Computed values

Ir3 Mg2 Zr1 in P2/m, hafnium substituting for zirconium, on 1 of 8 sublattice sites | r2SCAN+SOC | density of states within about 0.4 eV of the Fermi level 0.307 states/eV per atom
Nb2TaMo5W in Cm | PBEsol | density of states within about 0.4 eV of the Fermi level 0.518 states/eV per atom | energy of mixing from Nb2TaW6 and Nb2TaMo6 in the C2/m structure -3.735 meV/atom
Ni9 Sb1 Si2 in P4/mmm | HISS (remark: doubtful: the average over energy may be far from the value at the Fermi level itself, and can even change the other way) | density of states within about 0.4 eV of the Fermi level 0.277 states/eV per atom
ZrTaIr6 in P4/mmm, neutral Ir-on-Zr antisite, 32-atom cell | HISS | density of states within about 0.4 eV of the Fermi level 0.347 states/eV per atom
Au2 Ba1 La1 Zn2 in P-3m1 | r2SCAN | density of states within about 0.4 eV of the Fermi level 0.686 states/eV per atom
Zr3AlC2 MAX phase in P63/mmc, Mn substituting for Zr (6-fold site), 1 in 18 | HISS | density of states within about 0.4 eV of the Fermi level 0.213 states/eV per atom
C1 N1 Sc3 Sn1 in P-3m1, oxygen substituting for nitrogen, on 1 of 6 sublattice sites | WC | density of states within about 0.4 eV of the Fermi level 0.350 states/eV per atom
N6 Ti5 Zr1 in P4/mmm | r2SCAN+SOC | density of states within about 0.4 eV of the Fermi level 0.399 states/eV per atom
TaNbAs2Se2 in C2/c | r2SCAN | density of states within about 0.4 eV of the Fermi level 0.514 states/eV per atom
Al2 Ni1 O4 in I41/amd, arsenic substituting for aluminum, on 1 of 8 sublattice sites | HSE06 | density of states within about 0.4 eV of the Fermi level 0.000 states/eV per atom | net spin moment of the cell 8 μB | largest spin moment on one atom 1.726 μB
Br1 La5 Sb3 in P63/mcm, neutral antisite bromine on the antimony sublattice, 36 atoms/cell | PBEsol | density of states within about 0.4 eV of the Fermi level 0.759 states/eV per atom
CsCl-type PdAl | HSE06 | density of states within about 0.4 eV of the Fermi level 0.259 states/eV per atom
L12 NbIr3, silver substituting for niobium, x_Ag = 12.5% | LDA | density of states within about 0.4 eV of the Fermi level 0.619 states/eV per atom
Ta2N in P-31m, W substituting for Ta, 1 in 18 | HSE06 | density of states within about 0.4 eV of the Fermi level 0.302 states/eV per atom
MoRh2 in Cmcm, neutral Rh vacancy (next to 4 Mo and 8 Rh), 36-atom cell | r2SCAN | density of states within about 0.4 eV of the Fermi level 0.781 states/eV per atom
Cu5 U1 in F-43m, neutral antisite copper on the uranium sublattice, 24 atoms/cell | SOGGA | density of states within about 0.4 eV of the Fermi level 1.467 states/eV per atom | largest spin moment on one atom 0.000 μB
Sc1 Se1 Te1 in Cmcm, phosphorus substituting for tellurium, x_P = 12.5% | HSE06 | density of states within about 0.4 eV of the Fermi level 0.113 states/eV per atom
Mn in Cmcm | PBEsol | density of states within about 0.4 eV of the Fermi level 1.302 states/eV per atom
Hf3Ti4C7 in R-3m, Ta substituting for Hf (site 2 of 2), 16.7% Ta | PBEsol | density of states within about 0.4 eV of the Fermi level 0.186 states/eV per atom
Ba4 Bi4 Ca1 Sr3 in I-42m | PBEsol | density of states within about 0.4 eV of the Fermi level 1.138 states/eV per atom | highest zone-centre vibration of the computed cell 150.9 cm⁻¹
Mo2 S6 Ti1 in Cm, vanadium substituting for molybdenum (site 2 of 2), on 1 of 6 sublattice sites | r2SCAN | density of states within about 0.4 eV of the Fermi level 0.347 states/eV per atom | spin polarisation near the Fermi level 5.76 % | net spin moment of the cell 1.11 μB | largest spin moment on one atom 0.791 μB
Ag1 Cu3 in P4/mmm, neutral copper-site vacancy (next to 4 Ag and 8 Cu), 32 atoms/cell | SOGGA | density of states within about 0.4 eV of the Fermi level 0.292 states/eV per atom
Ag1 Ca1 La1 Mg1 in P4mm | OFR2 | density of states within about 0.4 eV of the Fermi level 0.877 states/eV per atom
Al3 Mo1 Ti4 in Cm, neutral titanium-site vacancy (next to 2 Al, 2 Mo and 8 Ti), 32 atoms/cell | r2SCAN | density of states within about 0.4 eV of the Fermi level 0.847 states/eV per atom
Hf3 Te2 in I4/mmm, titanium substituting for hafnium (10-fold site), x_Ti = 16.7% | rVV10 | density of states within about 0.4 eV of the Fermi level 0.720 states/eV per atom
VSnS4 in P21/c, neutral V vacancy, 24-atom cell | BLYP | density of states within about 0.4 eV of the Fermi level 0.498 states/eV per atom | spin polarisation near the Fermi level 11.18 % | net spin moment of the cell 2.317 μB | largest spin moment on one atom 1.388 μB
Nb6RuAu in Pm-3 | BEEF-vdW | density of states within about 0.4 eV of the Fermi level 0.855 states/eV per atom
Br6 Mn1 Rb1 V1 in P312, neutral vanadium self-interstitial, 27 atoms/cell | LDA | density of states within about 0.4 eV of the Fermi level 0.499 states/eV per atom | spin polarisation near the Fermi level 98.93 % | net spin moment of the cell 26 μB | largest spin moment on one atom 4.583 μB
B1 Pt1 in R-3m, copper substituting for platinum, on 1 of 14 sublattice sites | HSE06 | density of states within about 0.4 eV of the Fermi level 0.122 states/eV per atom
V in Im-3m, Ti substituting for V, 6.25% Ti | r2SCAN+D3(BJ) | density of states within about 0.4 eV of the Fermi level 1.584 states/eV per atom
In3 N1 Sb2 in I-4m2, neutral indium-site vacancy (next to 2 N), 30 atoms/cell | LDA | density of states within about 0.4 eV of the Fermi level 0.316 states/eV per atom
LaIrCoP2 in I-4m2, As substituting for P, 10% As | TM | density of states within about 0.4 eV of the Fermi level 0.647 states/eV per atom